Simulation summary

Task: estimate the HSE06 result for V_Si near the interface of a pseudomorphic Si0.5Ge0.5 epilayer on Si(001) (2.0 Å into the Si from interface 1, at a site bonded to 4 Si) (remark: one site in one model; shallow levels aren't counted; a nearby site is lower; a lower state of another sort isn't counted).
Answer: charge state with minimum formation energy at the Si0.5Ge0.5 VBM 0.00 e and equilibrium charge state with EF at the conduction band edge of Si0.5Ge0.5 -2 e

Task: estimate the HISS result for a Si₂Ge≡Si• centre near the interface of SiO2 on Si0.5Ge0.5(001) pseudomorphically strained to Si (0.8 Å into the Si0.5Ge0.5 from interface 2) (remark: one site in one model; shallow levels aren't counted).
Answer: charge state with minimum formation energy at the Si0.5Ge0.5 VBM 0.00 e and equilibrium charge state with EF at the conduction band edge of Si0.5Ge0.5 -1 e